Calculated properties

Within DFT-r2SCAN, Ti4Mn3Co in P4/mmm is found to have a Ti 3d electron count per atom (filled states) of 3.0, a titanium 3d band centre (filled states only, Fermi level at zero) of -1.88 eV, a Mn 3d electron count per atom (filled states) of 5.9, a manganese 3d band centre (filled states only, Fermi level at zero) of -1.76 eV, a Co 3d electron count per atom (filled states) of 7.8 and a cobalt 3d band centre (filled states only, Fermi level at zero) of -2.27 eV.
Au3Zr2Mg in #123 was studied in DFT-r2SCAN, where its abs(m_spin) on Zr (SOC) equals 0.46 μ_B.
Within DFT-r2SCAN, Al2InY2 in #65 is found to have an ε″ (interband, 0.5 eV) of 39, an ε″ (interband, 0.75 eV) of 21, an ε″ (interband, 1 eV) of 17, an ε″ (interband, 1.25 eV) of 22, an ε″ (interband, 1.5 eV) of 24 and an ε″ (interband, 2 eV) of 23.
Within DFT-r2SCAN, Ir4Fe3 in #139 is found to have a computed band gap of 0.00 eV.
C6H6ClO2PSn in #2 was studied in r2SCAN+rVV10, where its G-modulus equals 6.8 GPa, its elastic modulus equals 17.6 GPa, its Poisson's ratio ν equals 0.31, its crystal density equals 2.39 g/cm³, its bulk modulus equals 13.8 GPa and its AU equals 3.5.
weberite Naples yellow in #46 was studied in DFT-r2SCAN, where its K0 equals 127 GPa.
Ga2AuBaGe in #119 was studied in DFT-r2SCAN, where its real relative permittivity (n² − k²) at 633 nm equals -3.6 and its imaginary relative permittivity (2nk) at 633 nm equals 19.
lanthanum aluminum germanide (LaAlGe) in #194 was studied in DFT-r2SCAN, where its Ge 4s electron count per atom (filled states) equals 1.2, its germanium 4s band centre (filled states only, Fermi level at zero) equals -9.64 eV, its Ge 4p electron count per atom (filled states) equals 3.0 and its germanium 4p band centre (filled states only, Fermi level at zero) equals -3.35 eV.
Within r2SCAN+rVV10, Rb2Po5 in #12 is found to have a spectral extent of optical hyperbolicity of 0.51 eV and an absorptive part ε2 of the interband dielectric function averaged from 800 to 2500 nm of 14.
Within DFT-r2SCAN, Pd3Na2O7 in #2 is found to have a formation enthalpy of -0.88 eV atom⁻¹.
CeBaI4 in #15 was studied in r2SCAN+U, where its stiffness coefficient c11 equals 42.9 GPa, its stiffness coefficient c12 equals 8.1 GPa, its stiffness coefficient c13 equals 9.7 GPa, its stiffness coefficient c22 equals 37.3 GPa, its stiffness coefficient c23 equals 11.4 GPa and its stiffness coefficient c33 equals 43.0 GPa.
Within DFT-r2SCAN, the 237Np Mössbauer spectrum of K3NpO4(O2) in P21/c is found to have a Np Mössbauer isomer shift with respect to NpAl2 of -76 mm/s, a Np quadrupole coupling constant of 129.02 mm/s, an EFG tensor eigenvalue Vzz for Np of 65.9 ×10²¹ V/m² and an EFG asymmetry parameter η at the Np site of 0.86.